Computed values

Pt₄In₃Sn [I4/mmm]
functional: PBEsol
min. optical phonon freq. at Γ (imag. as negative): 40.94 cm⁻¹

CdSrPBr [R3m]
functional: PET-OMat-S (machine-learned potential)
min. optical phonon freq. at Γ (imag. as negative): 73.67 cm⁻¹

Nb5S2 [I4/mmm]
functional: rVV10
min. optical phonon freq. at Γ (imag. as negative): 55.44 cm⁻¹

Nb₃CrC₂N₂ [P3m1]
functional: PET-OMat-S (machine-learned potential)
min. optical phonon freq. at Γ (imag. as negative): 84.23 cm⁻¹